Computed values

- Nb$_7$Ti (space group #139): PBEsol volume 17.4 Å³ per atom
- RuNi2Ga3 (space group P4/mmm): r²SCAN+rVV10 formation energy -0.38 eV per atom
- ordered Sn$_{0.125}$Ge$_{0.875}$ (space group #12), neutral vacant germanium site (Va$_\text{Ge}$) (site 2 of 5), supercell size: 32 atoms: r2SCAN density of states within about 0.4 eV of the Fermi level 0.166 states/eV per atom
- Al$_3$Pd$_2$IrY$_3$(10$\bar{1}$0) surface (space group #189), 6.0 Å thin film: PBEsol surface energy 1.43 J/m²
- Co$_4$Rh(110) surface (space group #139), 7.2 Å thin film: PBEsol calculated band gap 0.00 eV
- Nb$_2$MnS$_6$ (space group #12), free-standing 2D crystal, N = 2 layers: HSE06 (remark: not the ground state) net magnetic moment 0.33 μB per atom
- Hg$_3$SeTe$_2$(010) surface (space group #44), 13.6 Å thin film: Stillinger-Weber (force field) surface energy 0.44 J/m²
- As8Se3 (space group R-3m), S substituting for Se (6-fold site), 1 in 12: PET-OMAD-S (machine-learned potential) (remark: doubtful: it includes the strain energy of another functional's geometry) substitution energy 0.04 eV
- Al$_3$Pt$_{12}$Nb (space group #123), neutral vacant aluminum site (Va$_\text{Al}$) (site 2 of 2), pure-element reservoirs, 32-atom supercell: PBEsol formation energy 3.58 eV
- HfTaAu (space group P4/nmm), (100) surface, 5.1 Å film: PBEsol density of states within about 0.2 eV of the Fermi level 1.014 states/eV per atom
- Ni$_6$Sc$_2$Si(0001) surface (space group #164), 15.9 Å thin film: HSE06 calculated band gap 0.00 eV
- CsKSiH6 (space group F-43m), Sb substituting for Si, 1 in 8: r²SCAN+D3(BJ)-ATM (remark: doubtful: the moment doesn't fit the electron count, so bands are partly filled on this k-mesh) net spin moment of the cell 0.750 μB, largest spin moment on one atom 0.070 μB